PBE predicts that BaTiO2F in P4/mmm has an E_form of -3.05 eV/atom.